7-cation-layer free-standing (0001) slab of hexagonal wurtzite GaN (P63mc), 2×2 surface cell, positive face with 3 OH⁻ added, negative face with 3 H⁺ added, 1 In replacing Ga per 35 Å² cell, located in the negative face's outermost cation layer by r2SCAN+rVV10 (remark: not checked against measurements) -> solution energy (taking up wurtzite InN and giving off wurtzite GaN) 0.526 eV per In